First-principles data

Ba-substituted perovskite SrTiO3 (3 Ba on Sr sites per 4 formula units), lowest arrangement found, (001) film at -3% biaxial strain, space group P4mm, pseudocubic axes a ≤ b by PBEsol on r²SCAN+rVV10 geometries (remark: not checked against measurements; for one orientation of the dopants) → mean Born effective charge of Ba along a 2.76 e, mean Born effective charge of Ba along b 2.76 e, mean Born effective charge of Ba along c 2.90 e, mean Born effective charge of Sr along a 2.56 e, mean Born effective charge of Sr along b 2.56 e, mean Born effective charge of Sr along c 2.71 e
B1 MgO with 2 substitutional Ba on the Mg sublattice per 16-formula-unit supercell, one quasi-random cell, stress-free, space group Fmm2, pseudocubic axes a ≤ b ≤ c by PBEsol on r²SCAN+rVV10 geometries (remark: not checked against measurements; the rock-salt cell is partly reconstructed) → mean Born effective charge of Ba along a 2.55 e, mean Born effective charge of Ba along b 2.62 e, mean Born effective charge of Ba along c 2.62 e, mean Born effective charge of Mg along a 2.03 e, mean Born effective charge of Mg along b 2.01 e, mean Born effective charge of Mg along c 2.01 e
Ruddlesden-Popper form of Ba2SnO4, stress-free, space group I4/mmm, the ideal Ruddlesden-Popper cell's axes a ≤ b by PBEsol on r²SCAN+rVV10 geometries (remark: not checked against measurements) → mean Born effective charge of Ba along a 2.60 e, mean Born effective charge of Ba along b 2.60 e, mean Born effective charge of Ba along c 2.94 e, mean Born effective charge of Sn along a 4.43 e, mean Born effective charge of Sn along b 4.43 e, mean Born effective charge of Sn along c 3.58 e
Ba-substituted perovskite SrHfO3 (6 Ba on Sr sites per 8 formula units), one quasi-random cell, stress-free, space group P2/m, pseudocubic axes a ≤ b ≤ c by PBEsol on r²SCAN+rVV10 geometries (remark: not checked against measurements; its symmetry isn't settled) → mean Born effective charge of Ba along a 2.71 e, mean Born effective charge of Ba along b 2.72 e, mean Born effective charge of Ba along c 2.78 e, mean Born effective charge of Sr along a 2.60 e, mean Born effective charge of Sr along b 2.55 e, mean Born effective charge of Sr along c 2.69 e